DFT results

With transition-state theory on ωB97M-V//r2SCAN+rVV10, we obtain for the reaction O-H* + Hf(MeCp)2Me(OMe) → O-Hf(MeCp)2(OMe)* + CH4 (Hf(MeCp)2Me(OMe) = methoxo(methyl)bis(methylcyclopentadienyl)hafnium) at a full inhibitor layer of butylphosphonic acid (bound by BuPO3H2 + OH* → PC4H10O3* + H2O; 3.4 per nm²) on amorphous SiO2 with 4.1 OH per nm² (1.45 nm² cell, gas at 10 Pa) (remark: not checked against measurements; from a constrained structure, not a true saddle; one patch of a glass that a learned potential made; the final products' energy is unknown; the slab has a lower form; with estimated vibrations) a log10 of the net turnover frequency in s⁻¹ at 150 °C, neglecting competing reactions of -44.6, a log10 of the net turnover frequency in s⁻¹ at 250 °C, neglecting competing reactions of -36.8 and a log10 of the net turnover frequency in s⁻¹ at 350 °C, neglecting competing reactions of -31.5.

With transition-state theory on optB88-vdW//r2SCAN+rVV10, we obtain for the reaction [C6H6N]* + SiH2I2 → I* + [C6H6N]SiH2I at a full inhibitor layer of aniline (bound by aniline → C6H6N* + ½ H2; 5.4 per nm²) on Cu (111), bare (1.48 nm² cell, gas at 10 Pa) (remark: not checked against measurements; a lower path may exist; from a constrained structure, not a true saddle; the final products' energy is unknown; with estimated vibrations) a log10 of the net turnover frequency in s⁻¹ at 250 °C, neglecting competing reactions of -42.6, a log10 of the net turnover frequency in s⁻¹ at 400 °C, neglecting competing reactions of -32.9 and a log10 of the net turnover frequency in s⁻¹ at 550 °C, neglecting competing reactions of -26.6.

With transition-state theory on optB88-vdW//r2SCAN+rVV10, we obtain for the reaction C6H6N* + H2O → aniline + OH* at a full inhibitor layer of aniline (bound by aniline → C6H6N* + ½ H2; 4.5 per nm²) on clean TiN (100) facet (1.78 nm² cell, gas at 10 Pa) (remark: r2SCAN+rVV10 missed its lab check on layers' densities and losses) a log10 of the net turnover frequency in s⁻¹ at 150 °C, neglecting competing reactions of -1.8, a log10 of the net turnover frequency in s⁻¹ at 250 °C, neglecting competing reactions of 1.7, a log10 of the net turnover frequency in s⁻¹ at 350 °C, neglecting competing reactions of 2.6 and a log10 of the net turnover frequency in s⁻¹ at 450 °C, neglecting competing reactions of 3.2.

Calculations on the reaction SiH(NMe2)3 → Si(NMe2)3* + H* (SiH(NMe2)3 = tris(dimethylamino)silane) at a full inhibitor layer of butanethiol (bound by BuSH → C4H9* + S* + ½ H2; 2.7 per nm²) on W (110), bare (1.48 nm² cell, gas at 10 Pa) with transition-state theory on r2SCAN+rVV10 (remark: not checked against measurements; with estimated vibrations) yield a log10 of the net turnover frequency in s⁻¹ at 150 °C, neglecting competing reactions of -15.1, a log10 of the net turnover frequency in s⁻¹ at 250 °C, neglecting competing reactions of -13.0 and a log10 of the net turnover frequency in s⁻¹ at 350 °C, neglecting competing reactions of -11.5.

Calculations on the reaction O-H* + Ru(tmm)(CO)3 → O-Ru(CO)3(tmm·H)* (Ru(tmm)(CO)3 = tricarbonyl(trimethylenemethane)ruthenium) on non-crystalline RuO$_2$ skin on Ru(0001) carrying 3.8 OH groups per nm² (native oxide of ruthenium, modelled) (1.57 nm² cell, gas at 10 Pa) with transition-state theory on optB88-vdW//r2SCAN+rVV10 (remark: r2SCAN+rVV10 missed its lab check on sticking probabilities; a lower path may exist; includes a change of the surface's moments; its electronic state is in doubt; one patch of a glass that a learned potential made; the adsorbed molecule has a nearly broken bond; the product can fall back, so it assumes a further step that takes 1 s) yield a log10 of the net turnover frequency in s⁻¹ at 150 °C, neglecting competing reactions of 0.7, a log10 of the net turnover frequency in s⁻¹ at 250 °C, neglecting competing reactions of -1.4, a log10 of the net turnover frequency in s⁻¹ at 350 °C, neglecting competing reactions of -3.4 and a log10 of the net turnover frequency in s⁻¹ at 450 °C, neglecting competing reactions of -4.8.

Calculations on the reaction O-H* + HfCp(NMe2)3 → O-Hf(C5H5)(NMe2)2* + HNMe2 (HfCp(NMe2)3 = (cyclopentadienyl)tris(dimethylamido)hafnium) at a full inhibitor layer of trichloro(propyl)silane (bound by Si(nPr)Cl3 + H* → SiC3H7Cl2* + HCl; 2.5 per nm²) on a-HfO$_2$ with an OH site density of 6.7 sites/nm² (1.19 nm² cell, gas at 10 Pa) with transition-state theory on HSE06-D3(BJ)//r2SCAN+rVV10 (remark: not checked against measurements; a higher saddle may lie on the way; a spectator ligand has slipped on or left its metal; an unconfirmed saddle; one patch of a glass that a learned potential made; with estimated vibrations) yield a log10 of the net turnover frequency in s⁻¹ at 150 °C, neglecting competing reactions of -31.9, a log10 of the net turnover frequency in s⁻¹ at 250 °C, neglecting competing reactions of -27.2 and a log10 of the net turnover frequency in s⁻¹ at 350 °C, neglecting competing reactions of -24.0.

With transition-state theory on r2SCAN+rVV10, we obtain for the reaction MoO2Cl2 → MoOCl2* + O* at a full inhibitor layer of butanethiol (bound by BuSH → C4H9S* + ½ H2; 5.7 per nm²), less one molecule per cell, on Ru (0001), bare (1.57 nm² cell, gas at 10 Pa) (remark: not checked against measurements; from a constrained structure, not a true saddle; the adsorbed precursor is ionized, so this holds only at about one per cell; the inhibitors move aside, over an unknown barrier; the product can fall back, so it assumes a further step that takes 1 s; the top may be a constrained point on the way into the layer; with estimated vibrations) a log10 of the net turnover frequency in s⁻¹ at 250 °C, neglecting competing reactions of 1.2, a log10 of the net turnover frequency in s⁻¹ at 400 °C, neglecting competing reactions of 0.7 and a log10 of the net turnover frequency in s⁻¹ at 550 °C, neglecting competing reactions of -1.4.

Calculations on the reaction Ge-H* + Si2H6 → Ge-SiH2(SiH3)* + H2 on Si0.5Ge0.5(100)-(2×1), with one H on each dimer atom (1.22 nm² cell, gas at 10 Pa) with transition-state theory on optB88-vdW//r2SCAN+rVV10 (remark: r2SCAN+rVV10 missed its lab check on sticking probabilities; one random arrangement of the alloy) yield a log10 of the net turnover frequency in s⁻¹ at 150 °C, neglecting competing reactions of -16.2, a log10 of the net turnover frequency in s⁻¹ at 250 °C, neglecting competing reactions of -13.0, a log10 of the net turnover frequency in s⁻¹ at 350 °C, neglecting competing reactions of -10.7 and a log10 of the net turnover frequency in s⁻¹ at 450 °C, neglecting competing reactions of -9.1.

Calculations on the reaction N-H* + RuO4 → N-RuO3(OH)* on amorphous Si$_3$N$_4$ with surface densities of 4.3 NH$_2$ and 4.3 NH per nm² (1.16 nm² cell, gas at 10 Pa) with transition-state theory on r2SCAN+rVV10 (remark: this method missed its lab check on sticking probabilities; a lower path may exist; a spin crossing wasn't calculated; an electron probably moves on adsorption; its edge-sharing tetrahedra may be unusually reactive; its electronic state is in doubt; one patch of a glass that a learned potential made; the product can fall back, so it assumes a further step that takes 1 s; the slab has a lower form; with estimated vibrations) yield a log10 of the net turnover frequency in s⁻¹ at 150 °C, neglecting competing reactions of -10.1, a log10 of the net turnover frequency in s⁻¹ at 250 °C, neglecting competing reactions of -10.7, a log10 of the net turnover frequency in s⁻¹ at 350 °C, neglecting competing reactions of -11.1 and a log10 of the net turnover frequency in s⁻¹ at 450 °C, neglecting competing reactions of -11.3.

With transition-state theory on optB88-vdW//r2SCAN+rVV10, we obtain for the reaction F* + MoOCl4 → Cl* + MoOFCl3 on amorphous Al$_2$O$_3$ surface with 7.2 F atoms per nm² (1.11 nm² cell, gas at 10 Pa) (remark: r2SCAN+rVV10 missed its lab check on sticking probabilities; a lower path may exist; includes a rearrangement of the surface; one patch of a glass that a learned potential made; the slab has a lower form) a log10 of the net turnover frequency in s⁻¹ at 150 °C, neglecting competing reactions of -0.2, a log10 of the net turnover frequency in s⁻¹ at 250 °C, neglecting competing reactions of 0.3, a log10 of the net turnover frequency in s⁻¹ at 350 °C, neglecting competing reactions of 0.0 and a log10 of the net turnover frequency in s⁻¹ at 450 °C, neglecting competing reactions of -0.2.

Calculations on the reaction O-H* + Hf(NMe2)4 → O-Hf(NMe2)3* + HNMe2 (Hf(NMe2)4 = tetrakis(dimethylamido)hafnium) at a full inhibitor layer of 3-hexyne (bound by hexyne + H* → C6H11*; 2.8 per nm²), less one molecule per cell, on native copper oxide modeled as Cu$_2$O(100) with 5.6 bridging OH nm⁻² (1.43 nm² cell, gas at 10 Pa) with transition-state theory on optB88-vdW//r2SCAN+rVV10 (remark: not checked against measurements; with estimated vibrations) yield a log10 of the net turnover frequency in s⁻¹ at 150 °C, neglecting competing reactions of -2.0, a log10 of the net turnover frequency in s⁻¹ at 250 °C, neglecting competing reactions of -2.9 and a log10 of the net turnover frequency in s⁻¹ at 350 °C, neglecting competing reactions of -3.5.

With transition-state theory on rev-vdW-DF2//r2SCAN+rVV10, we obtain for the reaction O-[C5H13O2Si]* + HfCl4 → O-HfCl3* + [C5H13O2Si]Cl at a full inhibitor layer of trimethoxy(propyl)silane (bound by Si(nPr)(OMe)3 + H* → SiC5H13O2* + CH4O; 1.6 per nm²), less one molecule per cell, on a-Ta$_2$O$_5$ with an OH site density of 4.7 sites/nm² (1.27 nm² cell, gas at 10 Pa) (remark: not checked against measurements; one patch of a glass that a learned potential made; the slab has a lower form; with estimated vibrations) a log10 of the net turnover frequency in s⁻¹ at 150 °C, neglecting competing reactions of -16.7, a log10 of the net turnover frequency in s⁻¹ at 250 °C, neglecting competing reactions of -11.3 and a log10 of the net turnover frequency in s⁻¹ at 350 °C, neglecting competing reactions of -9.5.

With transition-state theory on rev-vdW-DF2//r2SCAN+rVV10, we obtain for the reaction [C4H7O]* + Mo(CO)6 → [C4H7O]Mo(CO)5* + CO at a full inhibitor layer of butanal (bound by butanal → C4H7O* + ½ H2; 5.9 per nm²), less one molecule per cell, on bare Mo(110) (1.54 nm² cell, gas at 10 Pa) (remark: not checked against measurements; a higher saddle may lie on the way; an unconfirmed saddle; the separated products may be too high; with estimated vibrations) a log10 of the net turnover frequency in s⁻¹ at 150 °C, neglecting competing reactions of -31.3, a log10 of the net turnover frequency in s⁻¹ at 250 °C, neglecting competing reactions of -26.0 and a log10 of the net turnover frequency in s⁻¹ at 350 °C, neglecting competing reactions of -22.4.

With transition-state theory on rev-vdW-DF2//r2SCAN+rVV10, we obtain for the reaction PH3 → PH2* + H* (opening one of the surface's Si-Si bonds) on dimerized Si(100)-(2×1) surface saturated with one H atom per dimer atom (1.18 nm² cell, gas at 10 Pa) (remark: this method missed its lab check on sticking probabilities; the product can fall back, so it assumes a further step that takes 1 s) a log10 of the net turnover frequency in s⁻¹ at 150 °C, neglecting competing reactions of -14.1, a log10 of the net turnover frequency in s⁻¹ at 250 °C, neglecting competing reactions of -11.1, a log10 of the net turnover frequency in s⁻¹ at 350 °C, neglecting competing reactions of -9.4 and a log10 of the net turnover frequency in s⁻¹ at 450 °C, neglecting competing reactions of -9.2.

With transition-state theory on rev-vdW-DF2//r2SCAN+rVV10, we obtain for the reaction OH* + BuSH → SBu* + H2O (BuSH = butanethiol) on hydroxylated monoclinic ZrO2(-111), with 4.5 bridging OH per nm² (1.33 nm² cell, gas at 10 Pa) (remark: this method missed its lab check on sticking probabilities; includes a rearrangement of the surface; no saddle was found) a log10 of the net turnover frequency in s⁻¹ at 150 °C, neglecting competing reactions of 3.3, a log10 of the net turnover frequency in s⁻¹ at 250 °C, neglecting competing reactions of 3.1, a log10 of the net turnover frequency in s⁻¹ at 350 °C, neglecting competing reactions of 3.1 and a log10 of the net turnover frequency in s⁻¹ at 450 °C, neglecting competing reactions of 3.0.

Calculations on the reaction O-H* + Ru(tmm)(CO)3 → O-Ru(CO)3(tmm·H)* (Ru(tmm)(CO)3 = tricarbonyl(trimethylenemethane)ruthenium) at a full inhibitor layer of bis(dimethylamino)dimethylsilane (bound by SiMe2(NMe2)2 + H* → SiC4H12N* + C2H7N; 2.0 per nm²) on a-TiO$_2$ with an OH site density of 4.1 sites/nm² (1.46 nm² cell, gas at 10 Pa) with transition-state theory on r2SCAN+rVV10 (remark: not checked against measurements; an unconfirmed saddle; one patch of a glass that a learned potential made; the product can fall back, so it assumes a further step that takes 1 s; with estimated vibrations) yield a log10 of the net turnover frequency in s⁻¹ at 150 °C, neglecting competing reactions of -11.9, a log10 of the net turnover frequency in s⁻¹ at 250 °C, neglecting competing reactions of -12.0 and a log10 of the net turnover frequency in s⁻¹ at 350 °C, neglecting competing reactions of -12.3.